Q: What does LAK on r²SCAN geometries give for an O atom (bonded to 1 In, 2 Ga and 1 Zn; 3.82 Å from the defect) at interstitial H (charge -1; as H on metal; nearest metals Zn at 1.7 Å, Ga at 1.9 Å, In at 3.0 Å, In at 3.3 Å and Zn at 3.4 Å) in amorphous InGaZnO4 (remark: such values missed their lab check; a learned potential made the glass; usually not the lowest form at this charge)?
A: The ¹⁷O quadrupolar coupling constant C_Q is -2.23 MHz.

Task: estimate the HSE06-D3(BJ)//r²SCAN+rVV10 result for bis(cyclopentadienyl)ruthenium adsorbed on a full inhibitor layer of butylphosphonic acid (bound by BuPO3H2 + OH* → PC4H10O3* + H2O; 0.7 per nm²) on methylated amorphous SiO2 (a model of SiOCH), with 2.8 Si-CH3 and 1.4 OH per nm² (1.45 nm² cell) (remark: not checked against measurements; one patch of a glass that a learned potential made; the slab may have a lower form).
Answer: molecular ΔE_ads (negative for binding) -0.85 eV

Q: What does harmonic transition-state theory on r²SCAN+rVV10//rev-vdW-DF2 give for the reaction Mo((CH3)3CN)2(N(CH3)2)2* → Mo((CH3)3CN)2(CH3NCH2)(N(CH3)2)* + H* on Mo(110) precovered with 11.4 Si per nm² (supercell area of 1.75 nm²) (remark: the same calculation in rev-vdW-DF2 missed its lab check on clean surfaces' barriers; the surface itself rearranges; the barrier may be too high, as the path starts above the reactants' lowest state; may be too fast, as any rise to the separated fragments isn't counted)?
A: The decadic logarithm of the forward rate coefficient in s⁻¹ at 200 °C is 1.5, the decadic logarithm of the forward rate coefficient in s⁻¹ at 300 °C is 3.6 and the decadic logarithm of the forward rate coefficient in s⁻¹ at 400 °C is 5.1.

Task: estimate the LAK + Landauer transport result for Ta on the Al site at the Σ3 (112)[11̄0] symmetric tilt grain boundary of CsCl-type NiAl (solute coverage of 4.98 nm⁻²) (remark: the same calculation in r2SCAN missed its lab check on pure metals' clean boundaries; may not be converged).
Answer: solute-induced increase in specific grain boundary resistance 0.77 fΩ m², RA product 1.08 fΩ m², 1 − T̄ (T̄ = mean electron transmission probability) 52.9 % and Landauer conductance per unit area 0.4917 ×10¹⁵ S/m²

Task: estimate the r²SCAN+rVV10//rev-vdW-DF2 result for a layer of SiH₃ adsorbed on the scandium/silicon-terminated (010) facet of ScSi (indexed with c < a < b) (supercell area of 1.16 nm²) (remark: not checked against measurements).
Answer: E_f per adsorbate at 6.0 nm⁻² (average, referenced to SiH₄(g) and H₂(g)) -0.70 eV, E_f per adsorbate at 6.9 nm⁻² (average, referenced to SiH₄(g) and H₂(g)) -0.55 eV and E_f per adsorbate at 7.7 nm⁻² (average, referenced to SiH₄(g) and H₂(g)) -0.47 eV

Task: estimate the GGA-PBEsol result for Ga-substituted wurtzite Al₀.₆₇Sc₀.₃₃N (16.7% cation-site substitution) ((0001)-oriented film at 0% biaxial strain, single Al₂₄Sc₁₆Ga₈N₄₈ special quasirandom structure) (remark: not checked against measurements).
Answer: unit-cell dimension a 3.273 Å and c 5.039 Å

Q: What does transition-state theory on RPBE with PBEsol's prefactor give for a single Rh adatom on Rh(111) at −3% biaxial strain (remark: not checked against measurements; only a scale, as the barrier is under 3 kT)?
A: The hop frequency per pathway in the easiest direction at 400 °C is 1.7e+11 s⁻¹.

Task: estimate the HSE06 hybrid DFT result for free-standing hexagonal BN monolayer with one B atom replaced by Si.
Answer: stable charge state at midgap Fermi level 0.00 e, q_max (stable charge states) 1 e and smallest stable q (signed) -1 e